DFT results

| Formula | Symmetry | Case | Functional | Result |
|---|---|---|---|---|
| tetragonal Co2B | I4/mcm | +1.2% isotropic strain within the (001) plane | DFT (PBEsol) | strain energy 3.796 meV atom⁻¹; average in-plane stress (σxx + σyy)/2 (tensile > 0) 5.604 GPa |
| tetragonal CrNi6Sn | P4/mmm | +1% uniaxial deformation along [001] | PET-OMat-S (machine-learned potential) | strain energy 0.541 meV atom⁻¹; σ_uniaxial (tensile > 0) 1.475 GPa |